Within HSE06, AgSeO₃ (space group P2₁/m, no. 11) (remark: doubtful) is found to have an electron effective mass of 1.68 electron masses.